DFT results

[PBEsol] chalcopyrite AlCuS₂: calculated band gap Eg = 1.7 eV [observed: band gap 3.5 eV (chalcopyrite)]
[WC] TiGeSi in Fdd2: electronic DOS in a window of about ±0.2 eV centered on the Fermi energy = 0.354 states/eV per atom